DFT results

1. clean (100) surface of TaC, surface Ta atom (bonded to 5 C; 0.2 Å below the surface's top heavy atom; one of 13 alike): r2SCAN+rVV10 shortest Ta-C bond distance 2.07 Å, distance from Ta to its farthest bonded C neighbor 2.23 Å